Simulation summary

* monoclinic HfO2 in P21/c, Tc on Hf's site, net spin 0 μB at charge -3 and 1 μB at charge -4, in a metastable form at charge -3: HSE06 (remark: one charge is never the lowest (negative U); a lower electronic state was found; such values missed their lab check) relaxation energy (charge -3, from the geometry of charge -4) 1.01 eV, Huang Rhys factor (charge -3, from the geometry of charge -4) 31, effective phonon energy (charge -3, along the -3/-4 configuration coordinate) 26 meV, relaxation energy (charge -4, from the geometry of charge -3) 1.06 eV, Huang Rhys factor (charge -4, from the geometry of charge -3) 32, effective phonon energy (charge -4, along the -3/-4 configuration coordinate) 27 meV
* amorphous InGaZnO4, O atom (of those within 4 Å) whose 1s level changes most at interstitial H (charge -1): HSE06 on r2SCAN geometries (remark: such values missed their lab check; a learned potential made the glass; some sites aren't minima in HSE06; some sites include a lasting rearrangement of the glass; most sites probably have a lower form) size of the quadrupole coupling C_Q of ¹⁷O (mean over the 8 sites where it's bonded to 2 In and 1 Ga) 4.81 MHz, size of the quadrupole coupling C_Q of ¹⁷O (mean over the 5 sites where it's bonded to 2 In, 1 Ga and 1 Zn) 3.48 MHz, size of the quadrupole coupling C_Q of ¹⁷O (mean over the 3 sites where it's bonded to 3 In) 5.45 MHz, size of the quadrupole coupling C_Q of ¹⁷O (mean over the 3 sites where it's bonded to 1 In and 2 Ga) 5.16 MHz, size of the quadrupole coupling C_Q of ¹⁷O (mean over the 4 sites where it's bonded to 1 In, 1 Ga and 1 Zn) 4.29 MHz, size of the quadrupole coupling C_Q of ¹⁷O (mean over the 16 sites where it's bonded to 1 In, 1 Ga and 2 Zn) 2.60 MHz
* α-cristobalite SiO2(101) with 4.9 single silanols per nm², etch step (*O)3SnF + HCl(g) → (*O)2SnClF···*OH (HCl adding across the Sn-O back bond; Sn in place of the reacting Si atom), 1.63 nm² cell: r2SCAN+rVV10 change in the cell's outward dipole (with the products adsorbed, from the surface before the step) -0.07 e Å
* reaction MoH(Cp)* → MoH* + (Cp)* on Mo(110): rev-vdW-DF2 Mo-C distance in the transition state (breaking bond) 3.42 Å, magnitude of the transition state's imaginary frequency (rigid slab) 112 cm-1, net Bader charge on the adsorbate in the transition state -1.28 e, zero-point correction to the forward barrier 0.00 eV
* interstitial Rh in amorphous HfSiO4, defect charge +3, energetically preferred site of each cell, arithmetic mean over cells: r2SCAN (remark: this method missed its lab check; a learned potential made the glass) distance from Rh to its nearest atom 1.96 Å
* bare Ru(0001), C atom (in C6H18N3Ti; bonded to 3 H and N; C-N 1.44 Å) of the adsorbed product of the step Ti(NMe2)4 → Ti(NMe2)3* + NMe2*, coverage 0.99 per nm²: r2SCAN ΔSCF on r2SCAN+rVV10 geometries (remark: its lab check passed, but had no case like this; the product may have lower forms; the hole is probably overscreened in this small cell) core-level C 1s binding energy (from the Fermi level, calibrated to one measured line) 285.56 eV
* diamond cubic Si, Cr-B pair (Cr_i–B_Si), charge +1, spin 2, about Cs symmetry, nucleus: Si with 4 Si at 2.36 to 2.42 Å and 1 Cr at 2.82 Å, 2.82 Å from the atom with the most spin, mean of 2 alike: DD-PBE0 on HSE06 geometries net spin on the atom (in its Voronoi cell) 0.049 electrons
* amorphous multicomponent oxide with In, Ga and Zn cations in a mole ratio of 10:1:1, O atom (bonded to 4 In; 3.33 Å from the defect) at interstitial H (charge +1; as a hydroxyl; nearest metals In at 2.6 Å, In at 2.7 Å, In at 2.8 Å, Ga at 3.0 Å and In at 3.2 Å): r2SCAN (remark: such values missed their lab check; a learned potential made the glass; the sign means little, as η is near 1) quadrupole coupling C_Q of ¹⁷O -1.85 MHz, field-gradient asymmetry η 0.98